r²SCAN+rVV10 predicts that WAg<sub>8</sub>Sb<sub>7</sub>S<sub>8</sub> (No. 8) has a cell volume per atom of 26 Å^3/atom.

DFT-r2SCAN predicts that the (210) surface of IrAl2 (Pnma) has a surface energy of 1.8 J m⁻².

DFT-r2SCAN predicts that the hafnium zirconium nitride Hf<sub>4</sub>ZrN<sub>6</sub> (No. 63) has a bulk modulus K of 242 GPa.

DFT-HSE06 predicts that a neutral O vacancy defect in alpha-lithium gallate has a net magnetic moment of the vacancy supercell relative to the pristine supercell of 0.00 μ_B.

HSE06+D3 predicts that the copper indium aluminum telluride Cu<sub>2</sub>InAlTe<sub>4</sub> (No. 82) has a theoretical minimum vertical gap between the valence and conduction bands of 1.75 eV, a theoretical band gap in the presence of spin-orbit coupling of 1.51 eV, a crystal density of 5.86 g cm⁻³ and an energy relative to the most stable decomposition products of 2 meV atom⁻¹.

DFT-HSE06 gives Al<sub>8</sub>GeO<sub>14</sub> (No. 26) a theoretical bandgap energy of 3.9 eV.

the study of doping limits (r²SCAN, against HSE06's band edges) gives half-Heusler MgLiP (No. 216) an n-type Fermi-level pinning position below the conduction band edge of -0.18 eV and a p-type Fermi-level pinning energy above the valence-band maximum of 0.43 eV.

DFT-PBEsol gives intermetallic CaPtCu (No. 74) a shear modulus of elasticity of 51 GPa and a Young's modulus (Y) of 133 GPa.